Crystal; Case; Method; Remark; Net Rh growth per cycle (400 °C) [atoms/nm²]
Rh growth on Rh(111) by thermal ALD with (1,3-cyclohexadiene)(ethylcyclopentadienyl)rhodium followed by N2H4; doses: 10 Pa for 2 s then 100 Pa for 10 s, with 5 s purges, chd: 1,3-cyclohexadiene; a mean-field microkinetic model on rev-vdW-DF2 (worse than guessing on published processes); "this model missed its lab check; the model has no sink for the precursor's carbon, so any that stays limits growth; self-limited growth"; 1.6